DFT results

α-cristobalite SiO2(101) surface with 4.9 single silanol groups per nm², C atom (in C10H16, which has no bond to the surface; bonded to 3 C; one of 4 alike) of reacted Sr(C5Me5)2 (split into C10H15Sr (on O) and C10H16 (with H from the slab, with no bond to the surface)), adsorbed at a surface density of 0.61 × 10¹⁴ per cm²; r²SCAN+rVV10 (remark: other products may be lower); shortest C-C bond distance 1.35 angstrom; longest C-C bond distance 1.49 angstrom; Δz above the uppermost heavy atom of the adsorbate-free surface 3.9 angstrom